Simulation summary

[r2SCAN+D3(BJ)] β-LiPb (Pm-3m): density of states within about 0.2 eV of the Fermi level = 0.319 states/eV per atom, mean Fermi velocity = 15.03 10⁵ m/s, shear modulus (Hill average) = 13.32 GPa, Young's modulus (Hill average) = 35.90 GPa, elastic constant C11 = 49.96 GPa, elastic constant C12 = 33.75 GPa
[DFT-PBE] FePt2Ni (P4/mmm), (110) plane strained biaxially by +2%: density of states within about 0.2 eV of the Fermi level = 0.867 states/eV per atom, spin polarisation near the Fermi level = -55.35 %, largest spin moment on one atom = 3.211 μB, energy relative to the unstrained cell = 12.67 meV/atom, mean in-plane stress, positive in tension = 7.265 GPa
[DFT-PBE] LaTl2 (P63/mmc): density of states within about 0.2 eV of the Fermi level = 0.616 states/eV per atom
[MS2] cubic niobium carbide: density of states within about 0.2 eV of the Fermi level = 0.353 states/eV per atom, mean Fermi velocity = 8.407 10⁵ m/s
[DFT-r2SCAN] bcc molybdenum: density of states within about 0.2 eV of the Fermi level = 0.575 states/eV per atom, mean Fermi velocity = 8.243 10⁵ m/s
[DFT-PBEsol] ordered MoS0.25Se0.25Te1.5, 2D sheet, strained -1.5% along both in-plane axes: density of states within about 0.2 eV of the Fermi level = 0.322 states/eV per atom, energy relative to the unstrained cell = 4.493 meV/atom, mean in-plane stress, positive in tension = -3.177 N/m
[DFT (LDA)] rock-salt ZrN (Fm-3m): density of states within about 0.2 eV of the Fermi level = 0.319 states/eV per atom, mean Fermi velocity = 10.52 10⁵ m/s, shear modulus (Hill average) = 170.6 GPa, Young's modulus (Hill average) = 426.9 GPa, elastic constant C11 = 628.5 GPa, elastic constant C12 = 114.5 GPa; vs experiment: shear modulus 157 GPa (cubic rocksalt), Young's modulus 510 GPa (fcc), C11 471 GPa (rock salt), C12 88 GPa (rock salt)
[DFT-PBE] Zr2MoN3 (P-3m1), under uniaxial strain of -2.4% in the [0001] direction: density of states within about 0.2 eV of the Fermi level = 0.530 states/eV per atom
[vdW-DF-cx] SrAg2 (Fd-3m), on the lattice of NaAg2: density of states within about 0.2 eV of the Fermi level = 0.668 states/eV per atom
[DFT-PBE] rock-salt cadmium selenide (remark: doubtful): density of states within about 0.2 eV of the Fermi level = 0.173 states/eV per atom
[r2SCAN+SOC] ordered W0.5Mo0.5 (R-3m) (remark: doubtful: the k-mesh, or the interpolation on it, may be too coarse): density of states within about 0.2 eV of the Fermi level = 0.695 states/eV per atom, mean Fermi velocity = 6.712 10⁵ m/s
[DFT-PBEsol] titanium aluminide (P-6m2): density of states within about 0.2 eV of the Fermi level = 1.298 states/eV per atom, mean Fermi velocity = 2.894 10⁵ m/s, largest spin moment on one atom = 0.000 μB
[DFT-PBE] VSnS2Se2 (P3m1), cell parameters taken from NbSnS2Se2: density of states within about 0.2 eV of the Fermi level = 0.446 states/eV per atom, spin polarisation near the Fermi level = 80.27 %, largest spin moment on one atom = 1.298 μB
[r2SCAN+rVV10] HfMoN2 (P-6m2): density of states within about 0.2 eV of the Fermi level = 0.560 states/eV per atom
[PBEsol+SOC] α-molybdenum disilicide (I4/mmm), (110) plane strained biaxially by -0.75%: density of states within about 0.2 eV of the Fermi level = 0.086 states/eV per atom
[DFT-PBE] Hf2ZrC3 (P-3m1): density of states within about 0.2 eV of the Fermi level = 0.140 states/eV per atom
[TPSS] bismuth antimonate (P-4m2), under an applied pressure of 4 GPa (remark: doubtful): density of states within about 0.2 eV of the Fermi level = 0.203 states/eV per atom
[PBE+D3(BJ)] Cu2AsBr (P3m1): density of states within about 0.2 eV of the Fermi level = 0.339 states/eV per atom, mean Fermi velocity = 5.164 10⁵ m/s
[DFT-r2SCAN] Ni3Ag3Sb2 (P4mm): density of states within about 0.2 eV of the Fermi level = 0.672 states/eV per atom
[LAK] CsCl-type CuZr, under uniaxial strain of -1% in the [110] direction: density of states within about 0.2 eV of the Fermi level = 1.453 states/eV per atom, mean Fermi velocity = 2.744 10⁵ m/s
[PBE+D3(BJ)] Ag2Hg (P6/mmm), cell parameters taken from Ag2Bi: density of states within about 0.2 eV of the Fermi level = 0.382 states/eV per atom
[DFT-r2SCAN] HfTi3Si2Ge2 (Pm), +1% uniaxial strain along [100]: density of states within about 0.2 eV of the Fermi level = 0.259 states/eV per atom
[DFT-PBE] Ce2CoZrO6 (Fm-3m): density of states within about 0.2 eV of the Fermi level = 1.472 states/eV per atom, spin polarisation near the Fermi level = 99.99 %, largest spin moment on one atom = 1.137 μB
[DFT-PBE] Pt2Au2CdGe (P-6m2), under an applied pressure of 4.5 GPa: density of states within about 0.2 eV of the Fermi level = 0.390 states/eV per atom